Calculated properties

Task: estimate the r2SCAN, averaged at 300 K result for AgCa$_{3}$Li$_{2}$Sb$_{3}$ (#38).
Answer: direction-averaged hole mass 0.28 mₑ

Q: What does BEEF-vdW give for RbNaH3 (Pm-3m)?
A: The mass density is 1.92 g cm⁻³ and the density of states at the Fermi level is 0.35 per eV per atom.